According to r²SCAN, the Σ41 (443)[1-10] symmetric tilt grain boundary in fcc Al (remark: not checked against measurements) has a separation work of 1.49 J/m2. According to GGA-PBEsol, the [1-10] symmetric tilt grain boundary Σ17(334) of body-centred cubic Mo (remark: not checked against measurements) has a separation work of 4.83 J/m2. According to RPBE, the Σ19 (532)[-111] STGB in CsCl-type NiAl (remark: not checked against measurements; may depend on the cell's size) has a separation work of 2.57 J/m2. At the RPBE level, the Σ27 (552)[1-10] symmetric tilt grain boundary in fcc Rh (remark: not checked against measurements) shows a separation work of 2.98 J/m2. According to r²SCAN, the Σ51 [1-10](117) symmetrical tilt grain boundary in face-centered cubic iridium (remark: not checked against measurements) has a separation work of 4.74 J/m2. According to r²SCAN, the Σ41 (338)[1-10] symmetric tilt grain boundary in bcc Ta (remark: not checked against measurements; may depend on the cell's size) has a separation work of 4.73 J/m2. At the GGA-PBEsol level, the (41-54) twin boundary in MoP of WC structure type (remark: not checked against measurements) shows a separation work of 3.10 J/m2. At the r²SCAN level, the Σ27 (115)[1-10] symmetric tilt grain boundary in fluorite CoSi2 (remark: not checked against measurements; may include another fault beside the boundary; a lower structure may exist) shows a separation work of 3.81 J/m2. According to GGA-PBEsol, the Σ13 (510)[001] symmetric tilt grain boundary in diamond-cubic Ge (remark: not checked against measurements; may depend on the cell's size) has a separation work of 1.58 J/m2. At the RPBE level, the Σ25 (534)[11-2] symmetric tilt grain boundary in CsCl-type IrAl (remark: not checked against measurements) shows a separation work of 2.80 J/m2. According to r²SCAN, the Σ41 (540)[001] symmetric tilt grain boundary in diamond-cubic Si (remark: not checked against measurements; may depend on the cell's size) has a separation work of 2.75 J/m2. At the r²SCAN level, the Σ3 (110) twist grain boundary in CsCl-type RuAl (remark: not checked against measurements) shows a separation work of 4.20 J/m2.